Calculations on the cyclo-CCH(O)CHCCHCH adsorption structure on W(110) with RPBE//rev-vdW-DF2 (remark: the same calculation in rev-vdW-DF2 missed its lab check) yield a formation energy referenced to gas-phase H2O, CH4 and H2 of 7.50 eV.
Calculations on a C vacancy near the interface of SiO2 on 4H-SiC(11-20) (0.8 Å into the 4H-SiC from interface 2, at a site bonded to 1 O + 3 Si, Fermi level at the VBM of 4H-SiC, against graphite) with HISS (remark: one site in one model; the defect moves or rebonds away from this site; includes a wider rearrangement of the stack; not checked against measurements) yield a defect formation energy in charge state 0 of 0.17 eV.
Calculations on Ir(CF3C(O)CC(CF3)O)(CO)2 adsorbed on a (111)-oriented iridium substrate with rev-vdW-DF2 (remark: this method missed its lab check) yield an energy of formation from Ir(s), CH4(g), H2O(g), HF(g) and H2(g) of 11.72 eV.
With rev-vdW-DF2, we obtain for CH3C(C)O on Ni(111) (remark: this method missed its lab check) a formation energy referenced to gas-phase CH4, H2O and H2 of 3.21 eV.
Calculations on Ni(cyclo[CCHCHCHCH]) adsorbed on Al/Ni-terminated NiAl(110) precovered with 1.8 Ni(Cp) per nm² (1.64 nm² cell) with RPBE//rev-vdW-DF2 (remark: the same calculation in rev-vdW-DF2 missed its lab check on clean surfaces) yield a formation energy E_f with respect to solid nickel and gaseous CH4 and H2 of 7.89 eV.
Calculations on SiHCH2CHCH2 adsorbed on Si-terminated MnP-type RhSi(011) (axes b < a < c) with RPBE//rev-vdW-DF2 (remark: the same calculation in rev-vdW-DF2 missed its lab check) yield a formation energy referenced to gas-phase CH4, SiH4 and H2 of 2.61 eV.
Calculations on oxygen vacancy near the a-HfO2/a-InGaZn4O7 interface (2.0 Å into the amorphous InGaZn4O7 from interface 2, at a site bonded to 1 Ga + 1 In + 2 Zn, Fermi level at the VBM of amorphous InGaZn4O7, against O2 molecules) with r²SCAN (remark: one site in one model; includes a wider rearrangement of the stack; not checked against measurements) yield a defect formation energy in charge state 0 of 3.87 eV.
With HISS, we obtain for H interstitial near the amorphous HfO2/amorphous In3GaZn2O8 interface (6.2 Å into the amorphous HfO2 from interface 2, bonded to 1 O at charge +1, bonded to 3 Hf at charge -1, Fermi level at the VBM of amorphous In3GaZn2O8, against H2 molecules) (remark: one site in one model; not checked against measurements) a defect formation energy in charge state +1 of -3.82 eV and a defect formation energy in charge state -1 of 5.15 eV.
Calculations on Zr(CH3NCH2)(N(CH3)2)3 adsorbed on Si-terminated ZrSi2(021) (axes c < a < b) with RPBE//rev-vdW-DF2 (remark: the same calculation in rev-vdW-DF2 missed its lab check) yield an energy of formation from Zr(s), CH4(g), NH3(g) and H2(g) of 7.84 eV.
Calculations on adsorbed SiN on the Si-terminated (011) facet of PtSi (axes chosen so that b < a < c) with rev-vdW-DF2 (remark: this method missed its lab check) yield a formation energy referenced to gas-phase NH3, SiH4 and H2 of 0.49 eV.
With DD-PBE0, we obtain for a single Cl-for-O substitution in a low-density model of amorphous InGaZnO4 at 5.24 g/cm³ (mean over sites, Fermi level at the conduction band minimum, against ½Cl2 and ½O2) (remark: a learned potential made the glass; not checked against measurements; some of its traps are shallow in r2SCAN, and may ionise in a larger cell) a formation energy in charge state -1 of 2.05 eV.
With r²SCAN, we obtain for substitutional F on the O site in amorphous In-Ga-O (In:Ga = 3:1) (at an O site originally bonded to Ga at 1.89 Å, Ga at 1.98 Å, In at 2.15 Å, In at 2.45 Å, Fermi level at the conduction band minimum, against ½F2 and ½O2) (remark: a learned potential made the glass; not checked against measurements; one site in one model) a formation energy in charge state +1 of -1.19 eV.
With rev-vdW-DF2, we obtain for SiBrCl2* on Si-terminated t-WSi2(112) (remark: this method missed its lab check; some starts fell apart, so it may be short-lived) a ΔE_f [HCl(g)/SiH4(g)/HBr(g)/H2(g) reference] of -3.57 eV.
Calculations on CH3CHCHC adsorbed on Al3Sc(111) exposing both Al and Sc atoms with RPBE//rev-vdW-DF2 (remark: the same calculation in rev-vdW-DF2 missed its lab check) yield a formation energy with CH4(g) and H2(g) as reference states of 5.06 eV.
With RPBE//rev-vdW-DF2, we obtain for HCO adsorbed on Mo(110) precovered with 6.2 O per nm² (1.12 nm² cell) (remark: the same calculation in rev-vdW-DF2 missed its lab check on clean surfaces) a formation energy referenced to gas-phase CH4, H2O and H2 of 1.53 eV and a change in adsorption energy relative to the clean surface (positive = weaker binding) of 0.57 eV.
With optB88-vdW//rev-vdW-DF2, we obtain for CH3C(C)CH adsorbed on the Si-terminated Mo5Si3(110) surface (remark: the same calculation in rev-vdW-DF2 missed its lab check) a formation energy with CH4(g) and H2(g) as reference states of 4.04 eV.
With optB88-vdW//rev-vdW-DF2, we obtain for Al(N(CH3)2) adsorbed on Al-terminated RuAl(100) (remark: the same calculation in rev-vdW-DF2 missed its lab check) an energy of formation from Al(s), CH4(g), NH3(g) and H2(g) of 1.00 eV.
With optB88-vdW//rev-vdW-DF2, we obtain for CN on Rh(211) (remark: the same calculation in rev-vdW-DF2 missed its lab check) a formation energy referenced to gas-phase CH4, NH3 and H2 of 1.23 eV.
With optB88-vdW//rev-vdW-DF2, we obtain for OOH on Ru(0001) (remark: the same calculation in rev-vdW-DF2 missed its lab check; a bond is so stretched that an adsorbate may be little more than its pieces; some starts fell apart, so it may be short-lived) a formation energy with H2O(g) and H2(g) as reference states of 2.52 eV.
With HISS, we obtain for interstitial Cl in amorphous In-Ga-Zn oxide (In:Ga:Zn = 1:3:2) (at a site where it rests at charge -1 as a chloride ion, with Cl bonded to Ga at 2.39 Å, Zn at 2.49 Å, Zn at 2.64 Å, Fermi level at the conduction band minimum, against ½Cl2) (remark: a learned potential made the glass; not checked against measurements; one site in one model) a formation energy in charge state -1 of -1.49 eV.
With rev-vdW-DF2, we obtain for CH3C adsorbed on the Si-terminated NiSi2(111) surface (remark: this method missed its lab check) a formation energy with CH4(g) and H2(g) as reference states of 2.52 eV.
Calculations on Ta(CH3NCH2)(N(CH3)2) adsorbate on the Al-terminated (110) surface of Al3Ta with rev-vdW-DF2 (remark: this method missed its lab check) yield an energy of formation from Ta(s), CH4(g), NH3(g) and H2(g) of 2.64 eV.
With rev-vdW-DF2, we obtain for atomic Cu adsorbed on Al-terminated θ-CuAl2(001) precovered with 8.2 Cl per nm² (1.46 nm² cell) (remark: this method missed its lab check on clean surfaces; the surface itself rearranges; an adsorbed atom has sunk below the surface) an E_f vs. bulk Cu of -0.44 eV and a change in adsorption energy relative to the clean surface (positive = weaker binding) of -0.84 eV.
Calculations on Al(CH3CH(CH2)CH3) adsorbed on Al-terminated Al3Ti(110) with optB88-vdW//rev-vdW-DF2 (remark: the same calculation in rev-vdW-DF2 missed its lab check) yield a formation energy E_f with respect to solid aluminum and gaseous CH4 and H2 of 1.69 eV.